Q: What does MS2 give for hexagonal C2InSiZr4 [P-6m2] (remark: doubtful: it includes the strain energy of another functional's geometry)?
A: The ΔE_f is -0.79 eV per atom.

Q: What does SevenNet-0 (machine-learned potential) give for trigonal Ba2BrI3 [P-3m1]?
A: The average volume per atom is 40.0 Å3/atom.

Task: estimate the PET-OMat-S (machine-learned potential) result for trigonal C3N3Nb2W4 [P3m1].
Answer: VRH shear modulus G 200.5 GPa, Young's modulus (Voigt–Reuss–Hill average) 502.9 GPa, stiffness matrix element C11 619.7 GPa, stiffness matrix element C12 195.8 GPa, stiffness matrix element C13 177.3 GPa and stiffness matrix element C33 733.7 GPa

Task: estimate the hybrid DFT (HSE06) result for monoclinic I2MgO2Sr2 [C2/m].
Answer: calculated band-gap energy 4.76 eV

Q: What does DFT-PBEsol give for monoclinic Au2Pd6V [C2/m] (shear strain of +3% between the [001] and [010] directions)?
A: The net spin moment is 0.09 Bohr magnetons per atom.

Task: estimate the DFT (r2SCAN) result for tetragonal CaMnP2W [I-4m2] (remark: doubtful: it relaxed to a cell whose proportions differ from the given one's by over 8%).
Answer: average volume per atom 17.8 Å3/atom

Task: estimate the hybrid DFT (HSE06) result for monoclinic AuO6SbSr2 [C2/m] (same cell size and shape as Sr2AuBiO6).
Answer: conduction-band effective mass 2.45 m_0

Task: estimate the hybrid DFT (HSE06) result for monoclinic LiO6OsSc2 [P21/c] (ε_biax = +1.5% in the (001) plane, all other strains zero).
Answer: net spin moment 0.30 Bohr magnetons per atom

Task: estimate the r2SCAN+rVV10 result for tetragonal Ba2FeNZn [P4/mmm] (remark: not the ground state; doubtful).
Answer: average volume per atom 23.3 Å3/atom

Measurements on CSi (P63mc) find an electron mass of 0.36 m_e (4H, 300 K).
Q: What does TASK give for 4H-CSi?
A: The conduction-band effective mass is 0.33 m_0.

Q: What does AM05 give for cubic CoGeMnRh [F-43m] (uniaxially strained by -1% along [111])?
A: The density of electronic states g(E) within roughly 0.2 eV on either side of the Fermi level is 0.310 states/eV per atom, the avg. Fermi velocity v_F is 5.363 10⁵ m/s, the near-E_F spin polarization is 69.69 % and the max. atomic spin moment m_s is 3.243 μB.

Q: What does DFT-PBEsol give for Ag2AlInSTe3 [P1]?
A: The average volume per atom is 28.8 Å3/atom.